compound  space group  system  method  calculated highest occupied to lowest unoccupied eigenvalue gap [eV]
NbP  I4₁md, no. 109  substitutional Se impurity at the P site (Se_P), 1-in-18 doping, with -2% equibiaxial strain parallel to (001)  LDA  0.000